Formula & Symmetry & Case & Functional & Computed electronic band gap [eV] & experimental value \\
\hline
β-cristobalite AlPO4 & F-43m, cubic & - & r2SCAN+D3(BJ)-ATM & 6.05 & AlPO4 (phase not stated): optical gap 8.1 eV \\
ScTi3 & Cmcm, orthorhombic & - & PBEsol+DMFT & 0.00 & - \\
CsCl-type VRu & - & +3% uniaxial strain along [111] & DFT (PBEsol) & 0.00 & unstrained VRu (CsCl type, Pm-3m): band gap 0 eV (a metal, no gap) \\
SrCaAg2Au2Si4 & C222 & on the lattice of SrCaAg2Cu2Si4 & hybrid DFT (HSE06) & 0.00 & - \\
V2CGe & C2/m, monoclinic & - & hybrid DFT (HSE06) & 0.00 & V2CGe (MAX phase, P63/mmc): band gap 0 eV (a metal, no gap) \\
Rh2NiCu4 & I4/mmm, tetragonal & - & PBEsol+SOC & 0.00 & - \\
Ca2RuGa3 & R-3m, rhombohedral & - & hybrid DFT (HSE06) & 0.00 & - \\
La2ScInN & P4/mmm, tetragonal & - & HISS & 0.00 & - \\